Computed values

When CH2CCH2(ads) on Mo(111) is calculated with optB88-vdW//rev-vdW-DF2 (remark: the same calculation in rev-vdW-DF2 missed its lab check on binding energies), the harmonic ΔG_ads at 200 °C, 10 Pa is -1.29 eV, the harmonic ΔG_ads at 300 °C, 10 Pa is -1.02 eV and the harmonic ΔG_ads at 400 °C, 10 Pa is -0.76 eV.